Calculated properties

Crystal & Space group & System & Theory & Remark & Result & observed \\
\hline
Te₅Se & C2 & - & PET-OMat-S+D3(BJ) (machine-learned potential) & - & formation energy -0.01 eV/atom & - \\
Na₂IrO₃ & C2/m & neutral missing oxygen atom (VO) (site 2 of 2), 36-atom cell & r²SCAN & - & density of states within about 0.4 eV of the Fermi level 0.334 states/eV per atom; spin polarisation near the Fermi level -57.30 %; net spin moment of the cell 5.99 μB; largest spin moment on one atom 0.457 μB & - \\
Mg2PdAg & P4/mmm & Li substituting for Ag, 1 in 8 & GGA-PBE & - & substitution energy 0.18 eV & - \\
Fe₂Co₂PtNi₃ & P4mm & gold at the cobalt position (AuCo), 1 in 8 & GGA-PBE & - & lattice constant a 3.649 Å; lattice constant c 7.241 Å; mean distance from the doped site to its 12 nearest neighbours 2.643 Å; change in volume per atom 2.055 % & - \\
HgZnSSe & P3m1 & (112̄0) slab, 8.1 Å film & r2SCAN+D4 & doubtful: it includes the strain energy of another functional's geometry & surface energy 0.29 J/m2 & - \\
O3-KCrS₂ & - & - & LDA & - & largest spin moment on one atom 3.035 μB & ordered moment 3.04 μB (for Cr, powder neutron diffraction) \\
TaRu₂Al & P4/mmm & (110) slab, 6.5 Å film & GGA-PBEsol & - & surface energy 2.71 J/m2 & - \\
Ni₁₂AlGeSi₂ & I4/mmm & - & SCAN & doubtful & density of states within about 0.4 eV of the Fermi level 0.621 states/eV per atom & - \\
TiBr₄ & P2/c & - & PBE+D3(BJ) & doubtful & electron effective mass 2.62 m_e & - \\
β-Si₃N₄ & - & neutral missing silicon atom (VSi), 42-atom cell, N-rich & PBE+D3(BJ) & doubtful: it includes the strain energy of another functional's geometry & formation energy 8.97 eV & - \\
Al₂PAs & R3m & neutral phosphorus-on-aluminum antisite defect (PAl) (next to 3 As and 1 P), 28-atom cell, from the pure elements & PET-OMat-S (machine-learned potential) & - & formation energy 2.68 eV & - \\
C15 TiCo₂ & Fd3̄m & neutral titanium-on-cobalt antisite defect (TiCo), 24-atom cell, Co-rich & GGA-PBEsol & - & formation energy 1.31 eV & - \\
AuCuSn2 & Imm2 & (010) surface, 15.7 Å film & GGA-PBE & - & work function 4.47 eV & - \\
TaWSi4 & Cmmm & (010) surface, 11.9 Å film & GGA-PBE & - & surface energy 2.22 J/m2 & - \\
hcp K & - & (0001) slab, 3.9 Å film & GGA-PBE & - & distance between the film's outermost nuclei 0.000 Å & - \\
Ru & - & (111)-oriented film, about 11 Å thick & r²SCAN & - & density of states within about 0.2 eV of the Fermi level 1.193 states/eV per atom & - \\
LaCuOSe & P4/nmm & (100) slab, 4.0 Å film & PBE+U+D3 & - & ionization potential 4.09 eV & - \\
Ni3TeP3Cl3 & R3 & sheet, 1 layer & PBE+D3(BJ) & - & formation energy -0.12 eV/atom & - \\
NbVO₅ & Pmn2₁ & (100) slab, 5.6 Å film & GGA-PBE & - & ionization potential 7.32 eV & - \\
InSb₃Te₆ & Cm & neutral missing tellurium atom (VTe) (site 5 of 6), 30-atom cell & r2SCAN+D4 & - & density of states within about 0.4 eV of the Fermi level 0.228 states/eV per atom & - \\
TaWS₄ & Cm & two-dimensional structure, 1 layer & LDA & - & formation energy -1.15 eV/atom & - \\
GeZrO₄ & Cmmm & - & HSE06@PBE & - & computed smallest direct gap 3.210 eV & - \\
MgZnSi2N4 & P21 & C substituting for N (site 4 of 4), 6.25% C & WC & - & net spin moment of the cell 1 μB; largest spin moment on one atom 0.338 μB & - \\
monoclinic InGaO₃ & C2/m & - & SCAN & doubtful: it includes the strain energy of another functional's geometry & formation energy -1.98 eV/atom & - \\
MgHg₂S₃ & P3m1 & - & HSE06@PBE & - & computed smallest direct gap 1.151 eV & - \\
PbS & P6₃mc & (101̄0) slab, 14.2 Å film & HSE & - & computed smallest direct gap 1.122 eV & bulk PbS (rocksalt, Fm-3m): smallest direct gap 0.41 eV (300 K) \\
InGaSe₂ & P3m1 & germanium at the gallium position (GeGa) (site 4 of 4), 8.33% Ge & PBE+D3(BJ) & doubtful & net spin moment of the cell 0.251 μB; largest spin moment on one atom 0.041 μB & - \\
A15 V₃Si & Pm3̄n & iron at the vanadium position (Fe_{V}), 1 in 24 & r2SCAN+rVV10 & - & density of states within about 0.4 eV of the Fermi level 1.073 states/eV per atom & - \\
Ge₂SSe & - & neutral missing selenium atom (VSe) in a sheet, 32-atom cell, from the pure elements & PET-MAD-S 1.6 (machine-learned potential) & doubtful: it relaxed to a cell whose proportions differ from the given one's by over 8% & formation energy 2.33 eV & - \\
Si₂CGe & Cm & - & GGA-PBEsol & - & volume 14.9 Å³/atom & - \\
Hf2Zr3N5 & C2/m & (100) surface, 4.6 Å film & GGA-PBEsol & - & density of states within about 0.2 eV of the Fermi level 0.324 states/eV per atom & - \\
Ni₂GeSi & Pmm2 & (110) slab, 6.8 Å film & GGA-PBE & - & density of states within about 0.2 eV of the Fermi level 0.348 states/eV per atom & - \\